DFT results

AM05 run on MgZrRuRh (space group P4̄2m) (remark: doubtful: it includes the strain energy of another functional's geometry) finished: energy of formation = -0.5 eV per atom
SevenNet-0 (machine-learned potential) run on Lu₂RhCuGe₄ (space group Amm2) finished: energy of formation = -0.6 eV per atom
SevenNet-l3i5 (machine-learned potential) run on Ca3BiO6 (space group R-3) finished: energy of formation = -2.1 eV per atom
DFT (PBEsol) run on Fe2Si8As3P5 (space group P1), P1 order with 47% unlike pairs finished: energy of formation = -0.3 eV per atom